First-principles data

PBEsol (partly with r2SCAN force constants) + T-matrix and Boltzmann transport predicts that Y on Si's site in 3C-SiC in F-43m (charge -1, no free-carrier scattering, 1e20 defects/cm³) (remark: the same calculation in r2SCAN missed its lab check on dopants that give free carriers; may not be converged in the phonon mesh; from a small supercell, whose images affect the defect strongly) has a LTC at room temperature with the defect modelled solely by its mass difference ΔM of 222 W/mK.